DFT results

compound  case  theory  remark  segregation-induced change in GB specific resistance [fΩ m²]  area-specific resistance [fΩ m²]  R̄ [%]  G/A (Landauer) [×10¹⁵ S/m²]
Mg at the (221)[1-10] Σ9 STGB of fcc Cu  substitutional solute on the Cu site, 5.21 atoms nm⁻²  LAK + Landauer transport  the same calculation in r2SCAN missed its lab check on pure metals' clean boundaries; the solute changed the boundary's structure; may not be converged  -0.078  0.177  16.8  0.9473